formula  symmetry  functional  result
orthorhombic Ga3 Nb10 Sn3  Fmm2  r2SCAN  unscreened plasma energy of free electrons 2.87 eV; least unscreened plasma energy over polarisations 2.30 eV; lowest plasmon 19.08 eV; sunlight absorbed by an opaque piece 43 %; daylight through a 10 nm film 21 %; width of hyperbolic range 0.00 eV
Sc2ZrP2  P4/mbm  r2SCAN  unscreened plasma energy of free electrons 2.62 eV; least unscreened plasma energy over polarisations 2.36 eV; lowest plasmon 17.88 eV; sunlight absorbed by an opaque piece 52 %; daylight through a 10 nm film 29 %; width of hyperbolic range 0.00 eV
tetragonal Ce1 Ir2 Si1  I4_1/amd  r2SCAN  unscreened plasma energy of free electrons 1.65 eV; least unscreened plasma energy over polarisations 0.84 eV; lowest plasmon 16.23 eV; sunlight absorbed by an opaque piece 45 %; daylight through a 10 nm film 17 %; width of hyperbolic range 0.00 eV
tetragonal Ba2 Bi3 Pd4 Sr1  P-4m2  r2SCAN+rVV10  unscreened plasma energy of free electrons 2.81 eV; least unscreened plasma energy over polarisations 2.02 eV; lowest plasmon 11.03 eV; sunlight absorbed by an opaque piece 53 %; daylight through a 10 nm film 38 %; width of hyperbolic range 0.00 eV
cubic Cu1 Ga1 Ru1 Sc1  F-43m  r2SCAN  unscreened plasma energy of free electrons 5.44 eV; lowest plasmon 14.83 eV; sunlight absorbed by an opaque piece 42 %; daylight through a 10 nm film 30 %; mean interband ε2 from 800 to 2500 nm 30
monoclinic Ca1 In1 Ni1  C2/m  r2SCAN  unscreened plasma energy of free electrons 3.82 eV; least unscreened plasma energy over polarisations 2.71 eV; lowest plasmon 11.27 eV; plasmonic quality −ε1/ε2 at 633 nm 0.41; sunlight absorbed by an opaque piece 40 %; daylight through a 10 nm film 34 %
tetragonal Sc2 Sn1 Zr1  P4/mmm  r2SCAN  unscreened plasma energy of free electrons 3.56 eV; least unscreened plasma energy over polarisations 3.40 eV; lowest plasmon 14.78 eV; sunlight absorbed by an opaque piece 45 %; daylight through a 10 nm film 31 %; width of hyperbolic range 0.00 eV
Sr3Zn2Ga9  Immm  r2SCAN  unscreened plasma energy of free electrons 4.49 eV; least unscreened plasma energy over polarisations 3.94 eV; lowest plasmon 12.92 eV; plasmonic quality −ε1/ε2 at 633 nm 0.09; sunlight absorbed by an opaque piece 34 %; daylight through a 10 nm film 15 %
hexagonal Ni4 Si2 Zr3  P-62m  r2SCAN  unscreened plasma energy of free electrons 3.12 eV; least unscreened plasma energy over polarisations 2.19 eV; lowest plasmon 16.44 eV; sunlight absorbed by an opaque piece 44 %; daylight through a 10 nm film 18 %; width of hyperbolic range 0.00 eV
hexagonal Ga6 La1 Mg2  P6/mmm  r2SCAN  unscreened plasma energy of free electrons 3.94 eV; least unscreened plasma energy over polarisations 3.21 eV; lowest plasmon 13.43 eV; sunlight absorbed by an opaque piece 41 %; daylight through a 10 nm film 14 %; width of hyperbolic range 0.00 eV
monoclinic Ga2 Pd1 Pt2  C2/m  r2SCAN  unscreened plasma energy of free electrons 6.52 eV; least unscreened plasma energy over polarisations 5.20 eV; lowest plasmon 17.35 eV; plasmonic quality −ε1/ε2 at 633 nm 0.46; sunlight absorbed by an opaque piece 35 %; daylight through a 10 nm film 30 %
tetragonal Mn1 Ru2 Sc1  P4/mmm  r2SCAN  unscreened plasma energy of free electrons 5.93 eV; least unscreened plasma energy over polarisations 5.77 eV; lowest plasmon 11.06 eV; plasmonic quality −ε1/ε2 at 633 nm 0.09; sunlight absorbed by an opaque piece 39 %; daylight through a 10 nm film 25 %
tetragonal Ca2 Y1 Zn2  P4/mbm  r2SCAN  unscreened plasma energy of free electrons 3.06 eV; least unscreened plasma energy over polarisations 2.41 eV; lowest plasmon 11.03 eV; plasmonic quality −ε1/ε2 at 633 nm 0.76; sunlight absorbed by an opaque piece 36 %; daylight through a 10 nm film 35 %
monoclinic Ga1 Sc4 Zn1  P2_1/m  r2SCAN  unscreened plasma energy of free electrons 2.05 eV; least unscreened plasma energy over polarisations 1.88 eV; lowest plasmon 13.76 eV; plasmonic quality −ε1/ε2 at 633 nm 0.07; sunlight absorbed by an opaque piece 45 %; daylight through a 10 nm film 29 %
tetragonal Ge1 Mg2 Si1 Sr1  I4mm  r2SCAN  unscreened plasma energy of free electrons 2.68 eV; least unscreened plasma energy over polarisations 2.58 eV; lowest plasmon 13.01 eV; sunlight absorbed by an opaque piece 55 %; daylight through a 10 nm film 24 %; width of hyperbolic range 0.00 eV
tetragonal Pd1 Th2  I4/mcm  r2SCAN  unscreened plasma energy of free electrons 3.89 eV; lowest plasmon 12.56 eV; plasmonic quality −ε1/ε2 at 633 nm 0.58; sunlight absorbed by an opaque piece 28 %; daylight through a 10 nm film 16 %; width of hyperbolic range 0.00 eV